Within LAK on r2SCAN geometries, an In atom (neighbours O at 2.09, 2.15, 2.16 and 2.16 Å; nearest metal Zn at 2.91 Å; 1.85 Å from the defect) with the most spin in its sphere at an O vacancy (charge +1; the missing O was bonded to 3 In and 1 Zn; nearest metals In at 1.9 Å, Zn at 2.2 Å, In at 2.5 Å, In at 2.8 Å and In at 2.9 Å) in a-InGaZnO$_4$ at a low density of 5.53 g/cm³ (remark: a learned potential made the glass; this form is never the stable one in HSE06) is found to have a local s spin magnetization inside the PAW sphere of 0.080 electrons, an atomic p spin population (PAW sphere) of 0.066 electrons and a l = 2 spin population in the atom's PAW augmentation sphere of 0.011 electrons.